First-principles data

DFT (LDA) predicts that TiAuCu2 in Fm-3m (remark: doubtful: it includes the strain energy of another functional's geometry) has a mixing energy relative to AuCu and TiCu in the P4/mmm structure of -172.6 meV/atom.